DFT-PBE gives a neutral vacancy on the nitrogen sublattice in trigonal HfWCN [P3m1, no. 156] (36-atom supercell) a density of states within about 0.4 eV of the Fermi level of 0.407 states/eV per atom.
DFT-r2SCAN predicts that a neutral Mo vacancy in Mo3C2P [R32] (24-atom cell) has a density of states within about 0.4 eV of the Fermi level of 0.368 states/eV per atom.